First-principles data

We ran r2SCAN meta-GGA on CrNiIr2 in I4/mmm, No. 139 and found that its interband ε2 (3 eV) is 26 and its interband ε2 (5 eV) is 6.4.
When LiAgSnCl6 in P-31c, No. 163 is calculated with r2SCAN meta-GGA, the electron mass (in the ab plane) is 0.63 m_e and the electron mass (along c) is 0.60 m_e.